First-principles data

Crystal; System; Theory; Remark; Initial-state part of the Mo 3d5/2 shift (relative to Mo bonded to 2 O and 2 Cl in gaseous MoO2Cl2) [eV]
hydroxylated wurtzite ZnO(10-10), with 3.0 terminal OH, 3.0 bridging OH and 3.0 H2O per nm²; "Mo atom (in ClMoO2; bonded to 2 O and Cl, and to O of the surface) of reacted MoO2Cl2 (split into ClHMoO3 (with OH from the slab, with no bond to the surface) and Cl (on Zn)), coverage 0.75 per nm²"; r2SCAN ΔSCF on r2SCAN+rVV10 geometries; "not checked against measurements; other products may be lower; less sure for a transition metal in a compound"; -0.96